{"formula": "bare Si(001)(2×1) in a four-dimer periodic model", "case": "reaction Ge2H6(g) → GeH3* + GeH3* (dissociative adsorption; the two halves go to facing atoms of two dimer rows) at whichever two nearby dimer atoms give the lowest path (bare Si and bare Si), slab model with a 1.18 nm² lateral cell", "xc": "transition-state theory on r2SCAN+rVV10", "remark": "this method missed its lab check on barriers; a spin crossing wasn't calculated; a state with two lone dangling bonds may have a lower, spin-polarized form", "log10 of the rate constant of crossing the barrier in s⁻¹ (from the adsorbed state, 800 °C)": 9.8, "log10 of the rate constant of crossing the barrier in s⁻¹ (from the adsorbed state, 1000 °C)": 10.3}
{"formula": "OH-covered amorphous SiO2 (4.1 nm⁻²)", "case": "etch step (*O)3SiF + HF(g) + H2O(g) → (*O)2SiF2 + *OH + H2O(g) (HF breaking the Si-O back bond, with H2O as the proton's relay), starting geometry around one Si atom: Si-F bond of 1.58 Å, Si-O bonds of 1.60, 1.61 and 1.63 Å, in a cell of 1.45 nm²", "xc": "transition-state theory on ωB97M-V//r2SCAN+rVV10 with a CCSD(T) cluster correction", "remark": "r2SCAN+rVV10 missed its lab check on barriers; one patch of a glass that a learned potential made; one site of one small amorphous model; the reference surface relaxed to a lower form; the surface is metastable, as it has a lower form", "log10 of the rate constant of crossing the barrier in s⁻¹ (from the adsorbed state, 25 °C)": -5.6, "log10 of the rate constant of crossing the barrier in s⁻¹ (from the adsorbed state, 250 °C)": 1.5, "log10 of the rate constant of crossing the barrier in s⁻¹ (from the adsorbed state, 600 °C)": 5.3}